DFT results

Q: What does r2SCAN give for a hafnium-for-indium substitution (Hf_In) in tetragonal InBi (P4/nmm) (substitution level 1/16)?
A: The cell parameter a is 4.866 angstrom, the cell length c is 5.348 angstrom, the mean distance between the dopant and its 12 nearest neighbours is 3.541 angstrom and the lattice volume change on a per-atom basis is 0.671 %.

Task: estimate the HSE06 result for a neutral selenium-on-molybdenum antisite defect (Se_Mo) (next to 5 Se and 1 Te) in monoclinic Ta2Mo2Se7Te (Pm) (24-atom supercell).
Answer: density of states N(E) averaged over approximately EF ± 0.4 eV 0.299 states/eV per atom

Task: estimate the LDA result for triclinic Pb4Cd2O4BrCl3 (P1).
Answer: harmonic average of the effective mass of holes over crystal directions 1.213 m0

Q: What does PBEsol give for a neutral tin-site vacancy (V_Sn) (site 1 of 4) in orthorhombic Y3Sn7 (Cmmm) (in the yttrium-rich limit, using a cell of 30 atoms)?
A: The formation enthalpy is -0.2 eV.

Task: estimate the r²SCAN+D3(BJ) result for orthorhombic Al3As2Sb (Pmn21).
Answer: calculated largest energy gap near the Fermi level 0.953 eV and calculated E_gap (HOMO-LUMO) 0.953 eV

Task: estimate the PET-OMat-S (machine-learned potential) result for orthorhombic CrIr2 (Cmcm).
Answer: formation enthalpy -0.2 eV/atom

Q: What does LDA give for an aluminum-for-manganese substitution (Al_Mn) in orthorhombic Ca3Mn2O7 (Cmc21) (25% Al-doped) (remark: not the ground state)?
A: The total spin moment ms of the cell is 7.998 μ_B and the maximum local spin moment is 2.461 μ_B.

Task: estimate the HSE06 result for rhombohedral NbWPtAl3 (R3m).
Answer: calculated electronic band gap 0.0 eV

Q: What does PBEsol give for NaLi2Rh3S6 (R-3)?
A: The harmonic average of the effective mass of holes over crystal directions is 1.247 m0, the modulus of rigidity (Hill average) is 37.53 GPa, the Young's modulus (Voigt–Reuss–Hill average) is 96.34 GPa, the highest zone-center phonon frequency of the computed cell is 360.1 cm-1, the ΔH_mix relative to LiRhS2 (P-3m1) and NaRhS2 (P-3m1) is 16.58 meV per atom and the Poisson's ratio (Voigt–Reuss–Hill average) is 0.283.

Task: estimate the r2SCAN result for the orthorhombic ZrGe (010) surface (Cmcm) (20.1 Å thin film).
Answer: mean nearest-neighbour distance 2.725 angstrom, vertical distance between the film's topmost and bottommost nuclei 17.90 angstrom and shortest interatomic distance 2.665 angstrom

Task: estimate the r2SCAN result for tetragonal La8Ge5Bi (I-4).
Answer: density of states N(E) averaged over approximately EF ± 0.4 eV 0.598 states/eV per atom

Q: What does r2SCAN give for the rhombohedral Hf2WTiC4 (11-20) surface (R3m) (7.9 Å thin film)?
A: The workfunction is 3.7 eV.